First-principles data

compound & space group & system & functional & remark & result & experiment \\
\hline
CuCoPtNi & No. 47 & - & SevenNet-l3i5 (machine-learned potential) & - & minimum optical phonon frequency ω$_{min}$ at the Γ point (imaginary modes negative) 99.29 cm-1 & - \\
HfWS$_5$ & No. 107 & - & WC & - & average volume per atom 34.2 Å³ per atom & - \\
SrScCuS$_3$ & No. 63 & - & GGA-PBEsol & - & formation energy per atom -1.70 eV per atom & - \\
PdPtSbSn & No. 156 & at the lattice parameters of PdPtSbBi & revTPSS & - & computed VBM–CBM gap 0.00 eV & - \\
MnFe$_2$Co$_3$Ni$_6$ & No. 25 & - & GGA-PBEsol & - & near-Fermi-level density of states (DOS, window half-width ≈ 0.4 eV) 0.945 states/eV per atom; spin polarization near the Fermi level -22.46 %; max. atomic spin moment m$_s$ 2.813 μ_B & - \\
hafnium silicate & No. 65 & - & PBE0@PBE & - & computed smallest direct gap 4.542 eV & - \\
Fe$_4$CoNi & No. 6 & sheared by +6.75% between the [100] and [010] axes & GGA-PBE & - & net spin moment 2.06 μB/atom & - \\
InVSe$_4$ & No. 14 & - & MACE-MPA-0 (machine-learned potential) & - & bulk modulus K 59 GPa & - \\
SnSi3O8 & C2 & - & SevenNet-l3i5+D3(BJ) (machine-learned potential) & without LO-TO splitting & highest Γ-point phonon frequency 1116 cm-1 & - \\
AlBAsSb & No. 160 & - & r²SCAN+rVV10 & - & formation energy per atom 0.27 eV per atom & - \\
HfZrTa$_2$O$_8$ & No. 47 & - & r²SCAN & - & average volume per atom 12.3 Å³ per atom & - \\
tungsten disulfide & - & 2D sheet, under an in-plane biaxial strain of +1.6% & WC & - & strain-induced change in total energy 8.015 meV/atom; mean normal membrane stress (tension positive) 2.700 N/m & - \\
W$_2$MoReS$_8$ & No. 187 & - & PBE+D3(BJ) & - & average volume per atom 17.2 Å³ per atom & - \\
silver thiogallate & No. 31 & - & GGA-PBEsol & - & mass density 4.673 g/cc; average nearest-neighbor distance ⟨d$_{NN}$⟩ 2.309 Å & AgGaS2 (I-42d): density = 4.7 g/cm³ \\
KLaTi$_2$O$_6$ & No. 38 & - & GGA-PBE & - & electron effective mass m* 1.01 m_e & - \\
Sr$_2$RuNbO$_6$ & No. 87 & +0.75% isotropic strain within the (001) plane & MACE-MPA-0 (machine-learned potential) & - & average volume per atom 13.2 Å³ per atom & - \\
RuNiGe & No. 194 & - & GGA-PBE & - & near-Fermi-level density of states (DOS, window half-width ≈ 0.2 eV) 0.832 states/eV per atom & - \\
BaSrHf2O6 & Pmm2 & - & r²SCAN & doubtful & hole effective mass (harmonic mean over directions) 1.303 m_e & - \\
B2 rubidium chloride & - & +3% isotropic strain within the (111) plane & GGA-PBEsol & - & minimum optical phonon frequency ω$_{min}$ at the Γ point (imaginary modes negative) 75.97 cm-1; orientationally averaged electronic relative permittivity ε$_r$,∞ 2.696; directionally averaged long-wavelength refractive index 1.642; birefringence Δn (n$_e$ − n$_o$) 0.006 & unstrained RbCl (Fm-3m): refractive index = 1.472 (long-wavelength limit, n infinity); unstrained RbCl (phase not stated): electronic permittivity = 2.19 (4 K) \\
HfNbCSi & R3m & - & GGA-PBE & - & mass density 8.680 g/cc; average nearest-neighbor distance ⟨d$_{NN}$⟩ 2.355 Å; length of lattice vector a 3.218 Å; length of lattice vector c 19.93 Å; mean bond length between the Hf site and its 3 nearest neighbours 2.247 Å & - \\
antifluorite Li2Te & Fm-3m & at 1.5 GPa & GW (G0W0 from PBE) & - & computed VBM–CBM gap 3.67 eV & - \\
SbGaN$_2$ & No. 156 & - & GGA-PBE & doubtful: the gap is so narrow that the bands may be inverted & hole effective mass (harmonic mean over directions) 1.031 m_e & - \\
KCdSb & No. 186 & - & PET-OMat-S (machine-learned potential) & without LO-TO splitting & highest Γ-point phonon frequency 146 cm-1 & - \\
lithium niobate & No. 12 & - & HSE06@PBE & - & computed smallest direct gap 5.722 eV & LiNbO3 (R3c): smallest direct gap = 4.0 eV (single crystal, 298 K, direct transition) \\